{"formula": "Co2Pd2Ni5", "case": "(100) film, about 10 Å thick (on the ordered crystal's own axes), with Pt for the outermost Co", "xc": "hybrid DFT (HSE06)", "electronic density of states near the Fermi level (within about 0.2 eV) [states/eV per atom]": 0.295, "degree of spin polarisation around EF [%]": -27.90, "maximum local spin moment [μ_B]": 2.238}
{"formula": "Ru6Pt", "sg": "C2/m", "case": "(100) surface, 8.8 Å thick film", "xc": "hybrid DFT (HSE06)", "calculated band gap [eV]": 0.00}
{"formula": "AuCu2NiSn2", "sg": "C2/m", "xc": "SevenNet-l3i5 (machine-learned potential)", "Voigt–Reuss–Hill shear modulus [GPa]": 18.82, "isotropic Young's modulus in the Voigt–Reuss–Hill (VRH) scheme [GPa]": 53.28, "Hill-averaged Poisson ratio": 0.416, "polycrystalline longitudinal sound velocity [km s⁻¹]": 3.566, "transverse acoustic velocity vT in polycrystalline form [km s⁻¹]": 1.355, "Debye temperature from elastic wave velocities [K]": 178.9}
{"formula": "Ba2CuGeSi2", "sg": "Fmmm", "case": "neutral Cu on the Si site, cell size N_atoms = 24", "xc": "hybrid DFT (HSE06)", "electronic density of states near the Fermi level (within about 0.4 eV) [states/eV per atom]": 0.331}